Simulation summary

crystal; symmetry; theory; result
RbKCeCl6; P-31c; r2SCAN+rVV10 shifted to the HSE06 gap; "direct-transition absorption onset at α = 1 × 10⁴ cm⁻¹ 3.42 eV; computed absorption onset relative to the band gap 0.16 eV; direct-transition absorption onset at α = 10 × 10⁴ cm⁻¹ 3.47 eV; coefficient of direct absorption for 589 nm light 0.00 per μm; limiting efficiency of a 0.5-micrometre-thick solar cell based on the direct absorption spectrum 1.6 %"
SrC2O2N2; R3c; r²SCAN; CBM effective mass 3.30 m_e